Simulation summary

Within LAK on r²SCAN geometries, an In atom (bonded to 4 O; 3.17 Å from the defect) at interstitial H (charge -1; as H on metal; nearest metals In at 1.8 Å, Zn at 2.0 Å, Zn at 2.4 Å, Zn at 2.5 Å and In at 3.2 Å) in low-density amorphous InGaZnO4 (5.24 g/cm³) (remark: such values missed their lab check, which had only other elements; a learned potential made the glass; usually not the lowest form at this charge) is found to have a ¹¹⁵In NQCC (C_Q) of 306 MHz.